Relaxed structures from a DFT study of the reaction N-SiH2(SiH3)* + NH3 → N-SiH2(NH2)* + SiH4 (co-reactant's ligand exchange; following N-H* + Si3H8 → N-SiH2(SiH3)* + SiH4; the grafted Si is bonded to one NH of the surface) on β-Si3N4(0001) with 6.0 NH2 and 6.0 NH per nm²

They can include metastable forms, forms that only their symmetry keeps from distorting, and reference structures, such as a clean host or a free molecule. Many lattices were held, and may come from another functional. Learned potentials proposed many of the starting structures, and made any amorphous part.

A slab (49 H, 69 N and 47 Si atoms), relaxed in r2SCAN+rVV10 with the first 60 atoms held:
165
Lattice="13.1581 0 0 -6.5791 11.3953 0 0 0 25" pbc="T T F"
H 10.907 0.976 6
H 6.859 1.361 6
H 1.971 1.461 6
H 4.328 4.775 6
H 0.28 5.159 6
H 8.55 5.26 6
H -2.251 8.573 6
H 6.859 8.958 6
H 1.971 9.058 6
H 4.546 1.866 6.36
H -0.657 2.727 6.36
H 9.268 3.005 6.359
H -2.033 5.664 6.36
H 5.922 6.525 6.36
H 2.69 6.803 6.359
H 4.546 9.463 6.36
H -0.657 10.323 6.36
H -3.89 10.602 6.359
N 8.772 0 7.197
Si 10.487 0.212 7.197
Si 7.731 1.378 7.197
Si 1.52 2.207 7.197
N -0.203 2.392 7.197
N 4.609 2.426 7.197
N 8.752 2.779 7.197
N 2.193 3.798 7.197
Si 3.908 4.011 7.197
Si 1.152 5.177 7.197
Si 8.099 6.006 7.197
N -1.97 6.225 7.197
N 6.376 6.19 7.197
N 2.173 6.577 7.197
N -4.386 7.597 7.197
Si -2.672 7.809 7.197
Si 7.731 8.975 7.197
Si 1.52 9.804 7.197
N -0.203 9.989 7.197
N 4.609 10.023 7.197
N -4.406 10.375 7.197
N 4.386 0 8.649
N 10.985 1.02 8.649
N 1.97 1.372 8.649
N 6.782 1.406 8.649
Si 5.059 1.591 8.649
Si -1.152 2.42 8.649
Si 9.251 3.586 8.649
N -2.193 3.798 8.649
N 4.406 4.818 8.649
N 0.203 5.205 8.649
N 8.549 5.171 8.649
Si -1.52 5.39 8.649
Si 5.427 6.218 8.649
Si 2.672 7.384 8.649
N 4.386 7.597 8.649
N -2.173 8.617 8.649
N 1.97 8.969 8.649
N 6.782 9.003 8.649
Si 5.059 9.188 8.649
Si -1.152 10.017 8.649
Si -3.908 11.183 8.649
Si 10.493 0.201 10.103
Si 7.738 1.39 10.103
Si 1.505 2.208 10.102
N -0.22 2.391 10.095
N 4.618 2.414 10.095
N 8.76 2.792 10.094
N 2.193 3.798 10.132
Si 3.914 3.998 10.102
Si 1.158 5.188 10.102
Si 8.086 6.007 10.102
N -1.962 6.212 10.094
N 6.361 6.19 10.094
N 2.182 6.589 10.093
N -4.386 7.597 10.133
Si -2.665 7.798 10.102
Si 7.739 8.988 10.102
Si 1.504 9.804 10.1
N -0.22 9.989 10.093
N 4.617 10.01 10.095
N -4.4 10.39 10.095
N 2.193 11.394 10.135
N 4.383 0.003 11.643
N 10.99 1.001 11.558
N 1.95 1.377 11.557
N 6.797 1.42 11.557
Si 5.077 1.588 11.556
Si -1.163 2.408 11.557
Si 9.246 3.601 11.556
N -2.193 3.798 11.646
N 4.412 4.801 11.555
N 0.216 5.223 11.557
N 8.532 5.175 11.556
Si -1.506 5.386 11.556
Si 5.419 6.205 11.555
Si 2.672 7.399 11.551
N 4.389 7.597 11.647
N -2.168 8.601 11.556
N 1.947 8.968 11.555
N 6.796 9.018 11.557
Si 5.078 9.185 11.554
Si -1.167 10.009 11.552
Si -3.914 11.2 11.556
N -0.156 2.425 12.937
N 4.565 2.452 12.938
N 8.754 2.724 12.937
N 6.425 6.221 12.936
N -2.019 6.251 12.936
N 2.196 6.511 12.938
N -0.161 10.032 12.93
N 4.558 10.051 12.934
N -4.404 10.324 12.939
Si 10.477 0.231 13.025
Si 7.72 1.367 13.026
Si 1.537 2.209 13.02
Si 3.9 4.021 13.017
Si 1.145 5.157 13.018
Si 8.119 6.008 13.02
Si -2.68 7.825 13.02
Si 7.725 8.961 13.02
Si 1.528 9.816 13.009
N 8.771 0 13.195
N 2.195 3.798 13.181
N -4.385 7.599 13.184
H 4.15 1.818 13.623
H 9.51 2.68 13.623
H -0.496 3.103 13.621
H -2.438 5.618 13.619
H 2.992 6.394 13.573
H 6.086 6.902 13.617
H 4.189 9.411 13.634
H -3.645 10.277 13.62
H -0.501 10.71 13.614
H 1.864 7.915 14.247
N 10.919 1.136 14.425
N 6.721 1.294 14.427
N 2.102 1.38 14.426
N 4.336 4.939 14.415
N 0.146 5.103 14.424
N 8.68 5.175 14.424
N -2.233 8.727 14.423
N 1.996 8.917 14.405
N 6.719 8.892 14.426
H 11.899 1.351 14.549
H -0.528 5.848 14.546
H 1.792 0.428 14.563
H 6.057 2.039 14.585
H 8.371 4.222 14.562
H 5.315 5.149 14.552
H -1.252 8.934 14.553
H 6.076 9.658 14.576
H 10.499 0.807 15.285
H 7.185 1.007 15.278
H 2.043 1.918 15.282
H 3.891 4.647 15.275
H 0.64 4.91 15.286
H 8.632 5.709 15.282
H -2.659 8.408 15.283
H 7.215 8.661 15.277
Si 2.219 9.432 16.019
H 3.584 9.988 16.272
H 1.279 10.52 16.423
H 2.763 6.459 17
H 0.467 7.095 17.265
Si 1.868 7.579 17.401
H 2.116 7.876 18.836

A slab (48 H, 70 N and 46 Si atoms), relaxed in r2SCAN+rVV10 with the first 60 atoms held:
164
Lattice="13.1581 0 0 -6.5791 11.3953 0 0 0 25" pbc="T T F"
H 10.907 0.976 6
H 6.859 1.361 6
H 1.971 1.461 6
H 4.328 4.775 6
H 0.28 5.159 6
H 8.55 5.26 6
H -2.251 8.573 6
H 6.859 8.958 6
H 1.971 9.058 6
H 4.546 1.866 6.36
H -0.657 2.727 6.36
H 9.268 3.005 6.359
H -2.033 5.664 6.36
H 5.922 6.525 6.36
H 2.69 6.803 6.359
H 4.546 9.463 6.36
H -0.657 10.323 6.36
H -3.89 10.602 6.359
N 8.772 0 7.197
Si 10.487 0.212 7.197
Si 7.731 1.378 7.197
Si 1.52 2.207 7.197
N -0.203 2.392 7.197
N 4.609 2.426 7.197
N 8.752 2.779 7.197
N 2.193 3.798 7.197
Si 3.908 4.011 7.197
Si 1.152 5.177 7.197
Si 8.099 6.006 7.197
N -1.97 6.225 7.197
N 6.376 6.19 7.197
N 2.173 6.577 7.197
N -4.386 7.597 7.197
Si -2.672 7.809 7.197
Si 7.731 8.975 7.197
Si 1.52 9.804 7.197
N -0.203 9.989 7.197
N 4.609 10.023 7.197
N -4.406 10.375 7.197
N 4.386 0 8.649
N 10.985 1.02 8.649
N 1.97 1.372 8.649
N 6.782 1.406 8.649
Si 5.059 1.591 8.649
Si -1.152 2.42 8.649
Si 9.251 3.586 8.649
N -2.193 3.798 8.649
N 4.406 4.818 8.649
N 0.203 5.205 8.649
N 8.549 5.171 8.649
Si -1.52 5.39 8.649
Si 5.427 6.218 8.649
Si 2.672 7.384 8.649
N 4.386 7.597 8.649
N -2.173 8.617 8.649
N 1.97 8.969 8.649
N 6.782 9.003 8.649
Si 5.059 9.188 8.649
Si -1.152 10.017 8.649
Si -3.908 11.183 8.649
Si 10.493 0.201 10.103
Si 7.738 1.39 10.103
Si 1.505 2.208 10.102
N -0.219 2.392 10.094
N 4.619 2.413 10.096
N 8.76 2.792 10.095
N 2.193 3.798 10.133
Si 3.915 3.998 10.102
Si 1.159 5.188 10.101
Si 8.086 6.005 10.103
N -1.962 6.213 10.094
N 6.361 6.189 10.094
N 2.182 6.589 10.093
N -4.386 7.596 10.133
Si -2.664 7.798 10.102
Si 7.739 8.986 10.101
Si 1.505 9.803 10.103
N -0.219 9.988 10.093
N 4.617 10.01 10.094
N -4.4 10.389 10.094
N 2.193 11.394 10.133
N 4.385 0.003 11.643
N 10.99 1.003 11.556
N 1.95 1.376 11.556
N 6.799 1.42 11.559
Si 5.08 1.588 11.558
Si -1.164 2.409 11.555
Si 9.245 3.599 11.559
N -2.194 3.799 11.645
N 4.413 4.8 11.556
N 0.215 5.221 11.555
N 8.529 5.173 11.558
Si -1.506 5.386 11.555
Si 5.418 6.205 11.555
Si 2.67 7.399 11.551
N 4.387 7.596 11.647
N -2.168 8.601 11.556
N 1.947 8.968 11.559
N 6.795 9.015 11.555
Si 5.075 9.184 11.552
Si -1.165 10.009 11.553
Si -3.912 11.2 11.555
N -0.155 2.431 12.934
N 4.567 2.452 12.94
N 8.758 2.719 12.94
N 6.423 6.223 12.937
N -2.021 6.251 12.935
N 2.192 6.508 12.933
N -0.16 10.029 12.931
N 4.562 10.052 12.929
N -4.402 10.322 12.937
Si 10.48 0.232 13.024
Si 7.725 1.36 13.027
Si 1.537 2.209 13.018
Si 3.9 4.021 13.018
Si 1.144 5.155 13.016
Si 8.118 6.007 13.022
Si -2.682 7.826 13.019
Si 7.725 8.962 13.015
Si 1.532 9.812 13.019
N 2.196 3.797 13.183
N -4.388 7.599 13.187
N 2.197 11.39 13.189
H 4.153 1.818 13.625
H 9.513 2.668 13.627
H -0.493 3.112 13.616
H -2.44 5.618 13.618
H 2.976 6.413 13.582
H 6.078 6.893 13.624
H 4.214 9.426 13.65
H -3.641 10.272 13.616
H -0.499 10.705 13.616
H 1.769 7.916 14.268
N 10.929 1.132 14.427
N 6.726 1.284 14.429
N 2.098 1.375 14.424
N 4.336 4.938 14.421
N 0.143 5.1 14.421
N 8.679 5.175 14.426
N -2.238 8.728 14.423
N 1.97 8.906 14.421
N 6.722 8.924 14.436
H 11.913 1.362 14.49
H -0.528 5.847 14.541
H -1.256 8.937 14.549
H 1.792 0.42 14.551
H 6.067 2.032 14.592
H 8.387 4.216 14.557
H 5.321 5.125 14.558
H 6.117 9.729 14.554
H 10.629 0.65 15.269
H 7.202 1.001 15.276
H 2.025 1.907 15.281
H 3.897 4.624 15.276
H 0.638 4.91 15.282
H 8.627 5.704 15.286
H -2.656 8.396 15.283
H 7.267 8.766 15.276
H 4.586 8.975 16.047
Si 2.245 9.343 16.041
N 3.918 9.692 16.309
H 1.536 10.581 16.467
H 1.744 8.209 16.874
H 4.182 10.09 17.201

A slab (48 H, 70 N and 46 Si atoms), relaxed in r2SCAN+rVV10 with the first 60 atoms held:
164
Lattice="13.1581 0 0 -6.5791 11.3953 0 0 0 25" pbc="T T F"
H 10.907 0.976 6
H 6.859 1.361 6
H 1.971 1.461 6
H 4.328 4.775 6
H 0.28 5.159 6
H 8.55 5.26 6
H -2.251 8.573 6
H 6.859 8.958 6
H 1.971 9.058 6
H 4.546 1.866 6.36
H -0.657 2.727 6.36
H 9.268 3.005 6.359
H -2.033 5.664 6.36
H 5.922 6.525 6.36
H 2.69 6.803 6.359
H 4.546 9.463 6.36
H -0.657 10.323 6.36
H -3.89 10.602 6.359
N 8.772 0 7.197
Si 10.487 0.212 7.197
Si 7.731 1.378 7.197
Si 1.52 2.207 7.197
N -0.203 2.392 7.197
N 4.609 2.426 7.197
N 8.752 2.779 7.197
N 2.193 3.798 7.197
Si 3.908 4.011 7.197
Si 1.152 5.177 7.197
Si 8.099 6.006 7.197
N -1.97 6.225 7.197
N 6.376 6.19 7.197
N 2.173 6.577 7.197
N -4.386 7.597 7.197
Si -2.672 7.809 7.197
Si 7.731 8.975 7.197
Si 1.52 9.804 7.197
N -0.203 9.989 7.197
N 4.609 10.023 7.197
N -4.406 10.375 7.197
N 4.386 0 8.649
N 10.985 1.02 8.649
N 1.97 1.372 8.649
N 6.782 1.406 8.649
Si 5.059 1.591 8.649
Si -1.152 2.42 8.649
Si 9.251 3.586 8.649
N -2.193 3.798 8.649
N 4.406 4.818 8.649
N 0.203 5.205 8.649
N 8.549 5.171 8.649
Si -1.52 5.39 8.649
Si 5.427 6.218 8.649
Si 2.672 7.384 8.649
N 4.386 7.597 8.649
N -2.173 8.617 8.649
N 1.97 8.969 8.649
N 6.782 9.003 8.649
Si 5.059 9.188 8.649
Si -1.152 10.017 8.649
Si -3.908 11.183 8.649
Si 10.493 0.2 10.104
Si 7.738 1.386 10.102
Si 1.504 2.207 10.102
N -0.222 2.391 10.096
N 4.618 2.413 10.095
N 8.76 2.79 10.093
N 2.192 3.798 10.132
Si 3.914 3.997 10.101
Si 1.16 5.19 10.101
Si 8.086 6.01 10.099
N -1.961 6.212 10.094
N 6.361 6.189 10.093
N 2.182 6.591 10.095
N -4.385 7.599 10.129
Si -2.664 7.798 10.102
Si 7.739 8.988 10.102
Si 1.505 9.802 10.105
N -0.219 9.989 10.093
N 4.619 10.01 10.096
N -4.401 10.391 10.094
N 2.194 11.393 10.135
Si 9.245 3.605 11.546
N 4.382 0.002 11.642
N 10.987 1.001 11.56
N 1.946 1.375 11.557
N 6.797 1.418 11.556
Si 5.077 1.586 11.556
Si -1.166 2.406 11.558
N 4.412 4.8 11.555
N 0.217 5.222 11.556
N 8.538 5.18 11.55
Si -1.504 5.387 11.555
Si 5.418 6.204 11.554
Si 2.672 7.402 11.555
N 4.39 7.596 11.647
N -2.167 8.6 11.554
N 1.946 8.97 11.564
N 6.799 9.013 11.557
Si 5.08 9.184 11.556
Si -1.166 10.009 11.552
Si -3.915 11.199 11.557
N -2.194 3.799 11.651
N -0.159 2.434 12.943
N 4.566 2.451 12.938
N 8.734 2.732 12.924
N 6.425 6.213 12.934
N -2.016 6.252 12.936
N 2.197 6.512 12.94
N -0.162 10.032 12.927
N 4.572 10.055 12.932
N -4.407 10.322 12.939
Si 10.473 0.221 13.029
Si 7.715 1.361 13.027
Si 1.537 2.208 13.021
Si 3.901 4.02 13.017
Si 1.15 5.16 13.015
Si 8.12 6.01 13.012
Si -2.677 7.827 13.019
Si 7.723 8.96 13.025
Si 1.527 9.808 13.03
N 8.769 0.002 13.192
N 2.195 3.797 13.181
N -4.381 7.596 13.18
H 4.154 1.817 13.624
H -0.47 3.156 13.597
H -2.422 5.618 13.624
H 2.988 6.405 13.582
H 6.093 6.905 13.609
H -3.652 10.283 13.625
H -0.516 10.688 13.623
H 9.422 2.828 13.661
H 4.268 9.431 13.676
H 1.888 7.934 14.314
N 6.739 1.309 14.436
N 2.098 1.373 14.424
N 4.334 4.934 14.417
N 0.143 5.097 14.421
N 8.663 5.169 14.429
N -2.229 8.725 14.424
N 1.978 8.941 14.442
N 6.736 8.854 14.431
N 10.989 0.967 14.499
H 11.89 1.43 14.479
H 5.31 5.161 14.548
H -0.51 5.86 14.545
H 1.776 0.423 14.555
H 6.058 2.03 14.619
H 8.238 4.268 14.606
H -1.247 8.918 14.566
H 6.034 9.544 14.656
H 10.32 1.48 15.055
H 7.141 0.906 15.271
H 2.024 1.906 15.282
H 3.9 4.63 15.279
H 0.651 4.912 15.277
H 8.637 5.741 15.264
H -2.674 8.422 15.28
H 7.198 8.518 15.264
H 4.335 10.737 15.867
Si 2.325 9.494 16.022
N 3.986 9.867 16.269
H 1.446 10.67 16.303
H 1.998 8.421 16.997
H 4.373 9.709 17.189

A slab (48 H, 70 N and 46 Si atoms), relaxed in r2SCAN+rVV10 with the first 60 atoms held:
164
Lattice="13.1581 0 0 -6.5791 11.3953 0 0 0 25" pbc="T T F"
H 10.907 0.976 6
H 6.859 1.361 6
H 1.971 1.461 6
H 4.328 4.775 6
H 0.28 5.159 6
H 8.55 5.26 6
H -2.251 8.573 6
H 6.859 8.958 6
H 1.971 9.058 6
H 4.546 1.866 6.36
H -0.657 2.727 6.36
H 9.268 3.005 6.359
H -2.033 5.664 6.36
H 5.922 6.525 6.36
H 2.69 6.803 6.359
H 4.546 9.463 6.36
H -0.657 10.323 6.36
H -3.89 10.602 6.359
N 8.772 0 7.197
Si 10.487 0.212 7.197
Si 7.731 1.378 7.197
Si 1.52 2.207 7.197
N -0.203 2.392 7.197
N 4.609 2.426 7.197
N 8.752 2.779 7.197
N 2.193 3.798 7.197
Si 3.908 4.011 7.197
Si 1.152 5.177 7.197
Si 8.099 6.006 7.197
N -1.97 6.225 7.197
N 6.376 6.19 7.197
N 2.173 6.577 7.197
N -4.386 7.597 7.197
Si -2.672 7.809 7.197
Si 7.731 8.975 7.197
Si 1.52 9.804 7.197
N -0.203 9.989 7.197
N 4.609 10.023 7.197
N -4.406 10.375 7.197
N 4.386 0 8.649
N 10.985 1.02 8.649
N 1.97 1.372 8.649
N 6.782 1.406 8.649
Si 5.059 1.591 8.649
Si -1.152 2.42 8.649
Si 9.251 3.586 8.649
N -2.193 3.798 8.649
N 4.406 4.818 8.649
N 0.203 5.205 8.649
N 8.549 5.171 8.649
Si -1.52 5.39 8.649
Si 5.427 6.218 8.649
Si 2.672 7.384 8.649
N 4.386 7.597 8.649
N -2.173 8.617 8.649
N 1.97 8.969 8.649
N 6.782 9.003 8.649
Si 5.059 9.188 8.649
Si -1.152 10.017 8.649
Si -3.908 11.183 8.649
Si 10.494 0.201 10.105
Si 7.738 1.387 10.102
Si 1.504 2.207 10.103
N -0.222 2.39 10.097
N 4.619 2.414 10.095
N 8.76 2.79 10.093
N 2.193 3.798 10.132
Si 3.914 3.998 10.102
Si 1.16 5.189 10.101
Si 8.086 6.008 10.1
N -1.962 6.211 10.095
N 6.361 6.189 10.094
N 2.182 6.591 10.095
N -4.385 7.598 10.13
Si -2.664 7.798 10.102
Si 7.739 8.987 10.101
Si 1.506 9.803 10.105
N -0.219 9.989 10.092
N 4.619 10.01 10.095
N -4.4 10.39 10.094
N 2.194 11.393 10.134
Si 9.245 3.603 11.549
N 4.384 0.004 11.639
N 10.989 0.999 11.563
N 1.946 1.375 11.557
N 6.798 1.42 11.557
Si 5.079 1.588 11.556
Si -1.165 2.405 11.56
N 4.412 4.8 11.556
N 0.216 5.219 11.556
N 8.534 5.178 11.553
Si -1.504 5.385 11.555
Si 5.417 6.205 11.554
Si 2.669 7.402 11.555
N 4.388 7.596 11.646
N -2.167 8.601 11.554
N 1.946 8.971 11.563
N 6.798 9.012 11.555
Si 5.078 9.182 11.553
Si -1.166 10.01 11.55
Si -3.912 11.2 11.554
N 10.963 3.797 11.651
N -0.159 2.432 12.944
N 4.567 2.452 12.939
N 8.739 2.728 12.928
N 6.425 6.22 12.935
N -2.016 6.25 12.935
N 2.191 6.511 12.936
N -0.163 10.033 12.925
N 4.57 10.051 12.929
N -4.398 10.32 12.935
Si 10.474 0.22 13.033
Si 7.718 1.357 13.027
Si 1.537 2.207 13.022
Si 3.9 4.021 13.018
Si 1.148 5.157 13.015
Si 8.119 6.009 13.016
Si -2.675 7.826 13.02
Si 7.731 8.959 13.015
Si 1.526 9.806 13.031
N 2.195 3.795 13.181
N -4.38 7.596 13.184
N 2.192 11.393 13.192
H 4.155 1.818 13.625
H -0.47 3.154 13.599
H -2.425 5.617 13.623
H 2.971 6.424 13.593
H 6.084 6.896 13.62
H -3.639 10.275 13.617
H -0.515 10.692 13.62
H 9.448 2.792 13.651
H 4.251 9.425 13.665
H 1.79 7.935 14.334
N 6.738 1.299 14.436
N 2.102 1.371 14.423
N 4.336 4.934 14.421
N 0.142 5.094 14.42
N 8.665 5.169 14.43
N -2.228 8.724 14.424
N 1.954 8.934 14.446
N 6.733 8.904 14.43
H 1.789 0.417 14.548
N 10.985 0.968 14.499
H 11.871 1.454 14.507
H -0.514 5.853 14.547
H 6.063 2.026 14.619
H 8.267 4.254 14.596
H 5.317 5.137 14.554
H -1.245 8.923 14.559
H 6.109 9.691 14.562
H 10.307 1.387 15.118
H 7.156 0.918 15.273
H 2.023 1.898 15.283
H 3.904 4.617 15.279
H 0.645 4.902 15.278
H 8.629 5.732 15.271
H -2.659 8.407 15.283
H 7.259 8.723 15.277
H 4.413 10.628 15.922
Si 2.367 9.465 16.027
H 1.637 10.725 16.332
H 4.672 9.04 16.365
N 4.012 9.806 16.368
H 1.948 8.381 16.951

A slab (48 H, 70 N and 46 Si atoms), relaxed in r2SCAN+rVV10 with the first 60 atoms held:
164
Lattice="13.1581 0 0 -6.5791 11.3953 0 0 0 25" pbc="T T F"
H 10.907 0.976 6
H 6.859 1.361 6
H 1.971 1.461 6
H 4.328 4.775 6
H 0.28 5.159 6
H 8.55 5.26 6
H -2.251 8.573 6
H 6.859 8.958 6
H 1.971 9.058 6
H 4.546 1.866 6.36
H -0.657 2.727 6.36
H 9.268 3.005 6.359
H -2.033 5.664 6.36
H 5.922 6.525 6.36
H 2.69 6.803 6.359
H 4.546 9.463 6.36
H -0.657 10.323 6.36
H -3.89 10.602 6.359
N 8.772 0 7.197
Si 10.487 0.212 7.197
Si 7.731 1.378 7.197
Si 1.52 2.207 7.197
N -0.203 2.392 7.197
N 4.609 2.426 7.197
N 8.752 2.779 7.197
N 2.193 3.798 7.197
Si 3.908 4.011 7.197
Si 1.152 5.177 7.197
Si 8.099 6.006 7.197
N -1.97 6.225 7.197
N 6.376 6.19 7.197
N 2.173 6.577 7.197
N -4.386 7.597 7.197
Si -2.672 7.809 7.197
Si 7.731 8.975 7.197
Si 1.52 9.804 7.197
N -0.203 9.989 7.197
N 4.609 10.023 7.197
N -4.406 10.375 7.197
N 4.386 0 8.649
N 10.985 1.02 8.649
N 1.97 1.372 8.649
N 6.782 1.406 8.649
Si 5.059 1.591 8.649
Si -1.152 2.42 8.649
Si 9.251 3.586 8.649
N -2.193 3.798 8.649
N 4.406 4.818 8.649
N 0.203 5.205 8.649
N 8.549 5.171 8.649
Si -1.52 5.39 8.649
Si 5.427 6.218 8.649
Si 2.672 7.384 8.649
N 4.386 7.597 8.649
N -2.173 8.617 8.649
N 1.97 8.969 8.649
N 6.782 9.003 8.649
Si 5.059 9.188 8.649
Si -1.152 10.017 8.649
Si -3.908 11.183 8.649
Si 10.493 0.2 10.104
Si 7.738 1.386 10.102
Si 1.504 2.207 10.102
N -0.222 2.391 10.096
N 4.618 2.413 10.095
N 8.76 2.79 10.093
N 2.192 3.798 10.132
Si 3.914 3.997 10.101
Si 1.16 5.19 10.101
Si 8.086 6.01 10.099
N -1.962 6.212 10.094
N 6.361 6.189 10.093
N 2.182 6.591 10.095
N -4.385 7.599 10.129
Si -2.664 7.798 10.102
Si 7.739 8.988 10.102
Si 1.505 9.802 10.105
N -0.219 9.989 10.092
N 4.619 10.01 10.096
N -4.4 10.391 10.094
N 2.194 11.393 10.134
Si 9.245 3.606 11.546
N 4.382 0.003 11.642
N 10.987 1 11.561
N 1.946 1.375 11.557
N 6.797 1.418 11.556
Si 5.077 1.586 11.556
Si -1.166 2.406 11.558
N 4.412 4.799 11.555
N 0.217 5.222 11.556
N 8.538 5.18 11.55
Si -1.504 5.386 11.555
Si 5.418 6.204 11.554
Si 2.672 7.402 11.554
N 4.39 7.596 11.646
N -2.166 8.6 11.554
N 1.946 8.97 11.563
N 6.799 9.013 11.558
Si 5.08 9.183 11.556
Si -1.166 10.01 11.551
Si -3.915 11.199 11.557
N -2.194 3.799 11.65
N -0.16 2.434 12.943
N 4.565 2.45 12.938
N 8.733 2.734 12.924
N 6.425 6.213 12.934
N -2.016 6.251 12.936
N 2.199 6.511 12.939
N -0.162 10.034 12.926
N 4.571 10.054 12.932
N -4.407 10.323 12.939
Si 10.474 0.221 13.03
Si 7.716 1.362 13.027
Si 1.537 2.208 13.02
Si 3.9 4.019 13.017
Si 1.15 5.16 13.015
Si 8.119 6.01 13.012
Si -2.677 7.827 13.02
Si 7.724 8.96 13.026
Si 1.527 9.81 13.029
N 8.77 0.003 13.192
N 2.195 3.796 13.181
N -4.38 7.596 13.181
H 4.153 1.816 13.624
H -0.47 3.157 13.596
H -2.423 5.617 13.623
H 2.989 6.403 13.58
H 6.093 6.905 13.609
H -3.652 10.285 13.626
H -0.516 10.692 13.62
H 9.417 2.835 13.665
H 4.269 9.431 13.678
H 1.886 7.934 14.309
N 6.74 1.311 14.437
N 2.096 1.374 14.425
N 4.333 4.936 14.416
N 0.143 5.099 14.42
N 8.663 5.171 14.43
N -2.223 8.724 14.423
N 1.973 8.941 14.441
N 6.737 8.855 14.431
N 10.989 0.966 14.5
H 11.889 1.431 14.48
H 5.309 5.163 14.547
H -0.511 5.862 14.54
H 1.771 0.426 14.56
H 6.06 2.033 14.619
H 8.233 4.273 14.615
H -1.239 8.92 14.554
H 6.035 9.545 14.657
H 10.319 1.48 15.054
H 7.142 0.909 15.272
H 2.025 1.911 15.28
H 3.897 4.633 15.277
H 0.653 4.921 15.277
H 8.645 5.747 15.263
H -2.652 8.414 15.285
H 7.199 8.518 15.264
H 4.332 10.736 15.877
Si 2.321 9.492 16.021
N 3.981 9.862 16.272
H 1.444 10.669 16.299
H 1.992 8.414 16.991
H 4.372 9.69 17.187
